Calculated properties

HSE06 gives Ni at the Si position in zinc-blende SiC (3C polytype, charge 0, spin 1, about Cs symmetry, nucleus: C with 3 Si at 1.86 to 1.89 Å and 1 Ni at 1.95 Å, 1.95 Å from the atom with the most spin) a ¹³C isotropic hyperfine parameter a_iso of 20.2 MHz, an anisotropic ¹³C HFC A_aniso (A∥ = A_iso + 2A_aniso) of 7.75 MHz, a net unpaired spin inside the atomic Voronoi polyhedron of 0.158 electrons, an atomic s spin population ρs (PAW sphere) of 0.008 electrons and a local p-channel spin population (PAW-sphere projection) of 0.077 electrons. PBEsol on HSE06 geometries predicts that B on C's site next to Sn on C's site in C (space group Fd-3m) (charge 0, spin 1/2, about C3v symmetry, nucleus: C with 4 C at 1.51 to 1.56 Å, 4.37 Å from the atom with the most spin, mean of 3 alike) has a ¹³C isotropic hyperfine parameter a_iso of 3.45 MHz, an anisotropic ¹³C HFC A_aniso (A∥ = A_iso + 2A_aniso) of 1.73 MHz and a net unpaired spin inside the atomic Voronoi polyhedron of 0.013 electrons.